Computed values

Within DD-PBE0 on HSE06 geometries, Ca on Y's site next to F on O's site in cubic Y2O3 [Ia-3] (charge -1, spin 1/2, on the Y site with 6 O at a mean 2.28 Å, about C1 symmetry, nucleus: Y with 5 O at 2.23 to 2.35 Å and 1 F at 2.34 Å, with the most spin) (remark: hardly checked against measurements for such a metal; the orbital term is left out, and may be large; the isotropic part lacks core polarization) is found to have an isotropic part of the ⁸⁹Y hyperfine tensor of -35.9 MHz and an Y-89 axial HFCC b (A∥ = a_iso + 2b) of -3.47 MHz. Within PBEsol on HSE06 geometries, Y on Al's site next to Zn on Al's site in alpha-Al2O3 [R-3c] (charge +1, spin 1, about C1 symmetry, nucleus: Y with 8 O at 2.07 to 3.03 Å, part of the defect, 3.09 Å from the atom with the most spin) (remark: the isotropic part lacks core polarization) is found to have an isotropic part of the ⁸⁹Y hyperfine tensor of -3.88 MHz and an Y-89 axial HFCC b (A∥ = a_iso + 2b) of -2.16 MHz.